First-principles data

Calculations on HSbS2 (space group C2/m) with r²SCAN+D3(BJ) (remark: doubtful) yield a mh* (harmonic average over directions) of 0.771 m0.
Calculations on TlInF2 (space group Imma) with vdW-DF-cx yield a mh* (harmonic average over directions) of 1.272 m0 and a frequency of the highest optical mode at Γ in the computed cell of 249.1 1/cm.
With r²SCAN, we obtain for Mg2Sn2P3As (space group C2) a mh* (harmonic average over directions) of 0.290 m0.
Calculations on Cd2Al2SiGeN6 (space group P1) with mBJ yield a mh* (harmonic average over directions) of 1.711 m0.
With SCAN+rVV10, we obtain for ordered AlP0.25As0.25Sb0.5 (space group P-4m2) a mh* (harmonic average over directions) of 0.234 m0.
With M11-L, we obtain for K2PdH6 (space group Fm-3m) (remark: doubtful) a mh* (harmonic average over directions) of 2.198 m0.
Calculations on Zn3Ga3Te2SeI3 (space group P31m) with r²SCAN+D3(BJ) yield a mh* (harmonic average over directions) of 0.371 m0.
With r²SCAN, we obtain for RuBiSe (space group P2_1/c) a mh* (harmonic average over directions) of 0.584 m0.
Calculations on KRb2InCl6 (space group R-3) with GGA-PBEsol (remark: doubtful) yield a mh* (harmonic average over directions) of 2.896 m0.
With DFT-LDA, we obtain for Rb2CdZn2O4 (space group C2/m) (remark: doubtful) a mh* (harmonic average over directions) of 1.534 m0.
With rVV10, we obtain for Hf2PtS6 (space group P-3m1) a mh* (harmonic average over directions) of 0.973 m0, a G_VRH of 28.02 GPa, an E_VRH of 69.23 GPa, a C11 of 151.1 GPa and a C12 of 34.43 GPa.
Calculations on Ga7N3SbAs3 (space group R3) with r²SCAN yield a mh* (harmonic average over directions) of 0.880 m0 and a mixing energy relative to Ga7N3As4 and Ga7N3Sb4 in the R3 structure of 16.20 meV/atom.